Q: What does HSE06 give for rhombohedral lanthanum iron oxide (R-3c)?
A: The maximum magnetic moment on an individual atom is 3.97 μB, the magnetization is 0.00 T and the magnetic energy difference ΔE = E_other − E_FM (lowest-energy other order) is -227 meV per magnetic atom.
Experiment gives LaFeO3 (Pnma) a saturation magnetisation of 0.008294 T (weak ferromagnetism of canted antiferromagnet). Experiment gives LaFeO3 (orthorhombic perovskite, Pnma) an ordered moment of 4.4 μB (for Fe, neutron diffraction).

Task: estimate the derived from r2SCAN and from the RPA on formation and cohesion (on r2SCAN's orbitals) result for CaMg4Pd2 (P42/mnm).
Answer: unsigned error in the DFT E_form relative to RPA 0.009 eV per atom